DFT results

crystal; functional; W_sep [J m-2]; d_min (film–substrate) [angstrom]; contact potential [eV]
hexagonal Cr₂AlC(0001)/orthorhombic Ti₆Ge₅(110); r2SCAN+rVV10; 4.68; 2.30; 0.164